Computed values

We ran transition-state theory with Eckart tunneling on PBE0-D3(BJ)//ωB97X-D3(BJ) on the gas-phase oxidative addition Ni(PF3)3 + HI → NiHI(PF3)3 (remark: the same calculation in ωB97M-V missed its lab check on rates; in ωB97M-V at 300 °C it's limited by collisions, so only an upper bound; overstated, as the saddle lies below the reactants; may be far slower at low pressure) and found that its base-10 logarithm of the limiting high-pressure rate constant k_∞ in cm³ molecule⁻¹ s⁻¹ at 100 °C is -9.6, its base-10 logarithm of the limiting high-pressure rate constant k_∞ in cm³ molecule⁻¹ s⁻¹ at 200 °C is -9.6, its base-10 logarithm of the limiting high-pressure rate constant k_∞ in cm³ molecule⁻¹ s⁻¹ at 300 °C is -9.6 and its base-10 logarithm of the limiting high-pressure rate constant k_∞ in cm³ molecule⁻¹ s⁻¹ at 400 °C is -9.6.
We ran transition-state theory with Eckart tunneling on ωB97M-V//ωB97X-D3(BJ) on the gas-phase protolysis Ru(EtCp)(dmpd) + HCl → Ru(dmpd)Cl + EtCpH (EtCpH: 1-ethylcyclopentadiene, dmpd: 2,4-dimethylpentadienyl) (remark: this method missed its lab check on rates) and found that its base-10 logarithm of the limiting high-pressure rate constant k_∞ in cm³ molecule⁻¹ s⁻¹ at 100 °C is -30.4, its base-10 logarithm of the limiting high-pressure rate constant k_∞ in cm³ molecule⁻¹ s⁻¹ at 200 °C is -26.9, its base-10 logarithm of the limiting high-pressure rate constant k_∞ in cm³ molecule⁻¹ s⁻¹ at 300 °C is -24.6 and its base-10 logarithm of the limiting high-pressure rate constant k_∞ in cm³ molecule⁻¹ s⁻¹ at 400 °C is -22.9.